Calculated properties

r²SCAN+rVV10 run on SrPbHf2O6 (No. 44) finished: ΔHf = -3.28 eV per atom
r2SCAN meta-GGA run on Ca2PdH4 (No. 44) finished: ΔHf = -0.57 eV per atom
r2SCAN meta-GGA run on NiCo2FeSe4 (No. 121) finished: ΔHf = -0.27 eV per atom
r²SCAN+rVV10 run on Ba4NI4Cl (No. 23) finished: ΔHf = -1.96 eV per atom